Simulation summary

[r2SCANh] Ga20MnY11O48 (space group C2): computed band gap = 2.34 eV
[r2SCAN] La7Se10 (space group I-4): net magnetic moment = 0.00 μB per atom
[r2SCAN+U] V6CdPbTl4O24 (space group C2/m): shear modulus = 31 GPa, Young's modulus = 82 GPa
[r2SCAN] Sn2AgTe3(001) surface (space group P4/mmm): surface energy = 0.23 J/m²